monoclinic Ge2TeSe4S2 [Cm] / HSE06 (remark: doubtful: it includes the strain energy of another functional's geometry) / alloy formation enthalpy from the C2/m parent compounds Ge2TeSe6 and Ge2TeS6: 12.10 meV atom⁻¹